Computed values

[r2SCAN+rVV10] triclinic CoAu3(NH3)6(CN)6·2H2O (P-1, triclinic): mean Co Bader volume = 7.8 Å³, mean Au Bader volume = 27.7 Å³, mean C Bader volume = 11.7 Å³, mean O Bader volume = 16.7 Å³, mean N Bader volume = 16.4 Å³, mean H Bader volume = 3.0 Å³